Computed values

Q: What does r2SCAN+rVV10 give for Cs2TcBrCl5 in I4mm?
A: The theoretical direct gap E<sub>g</sub>^dir is 2.12 eV.

Task: estimate the hybrid DFT (HSE06) result for Rb3U3SnSe8 in R-3m.
Answer: theoretical direct gap E<sub>g</sub>^dir 0.85 eV

Q: What does hybrid DFT (HSE06) give for Rb5KCl6 in C2/m, No. 12?
A: The theoretical direct gap E<sub>g</sub>^dir is 6.38 eV and the theoretical band-gap energy (incl. SOC) is 6.34 eV.

Q: What does hybrid DFT (HSE06) give for GaSrCsSe<sub>3</sub> in Cmcm?
A: The theoretical direct gap E<sub>g</sub>^dir is 2.13 eV and the theoretical band-gap energy (incl. SOC) is 2.10 eV.